DFT (r2SCAN) gives the (102) HfCuSiAs surface (P4/nmm) a work function of 4.23 eV.

r²SCAN+rVV10 gives 1L-bismuth tellurobromide/1L-PtSSe a binding energy of 11.6 meV/Å², a spacing of 3.46 Å and an interface dipole of 0.00464 eV.

r²SCAN+rVV10 with HSE06 band edges gives a film of hexagonal carbon (0001) on calcium cyanamide (01-12) (remark: this method failed a lab check: a barrier's change between two metals on one substrate) an electron barrier of 4.08 eV and a hole barrier of 0.772 eV.

r²SCAN+rVV10 with HSE06 band edges predicts that a film of iron platinum (001) on scandium fluoride (100) (remark: this method failed a lab check: a barrier's change between two metals on one substrate) has an electron barrier of 2.08 eV and a hole barrier of 6.71 eV.

dielectric-dependent PBE0 predicts that 4H-SiC covered by a-Sc₀.₈Sn₀.₂O₁.₆ (remark: a learned potential made the glass) has a calculated insulator gap of 5.12 eV.

r²SCAN+rVV10 with HSE06 band edges predicts that barium tritelluride (001)/BaHfN₂ (001) has a valence offset (film less substrate) of -0.931 eV and a conduction offset (film less substrate) of -1.69 eV.

r²SCAN+rVV10 gives the gold (111)/boron phosphide (110) interface, fit 2 a shortest distance across of 2.21 Å and an interface dipole of -0.00895 eV.

r²SCAN+rVV10 predicts that the zinc tin phosphide (110)/copper indium sulfide (110) interface has a work of separation of 1.64 J/m², a shortest distance across of 2.23 Å and an interface dipole of -0.0362 eV.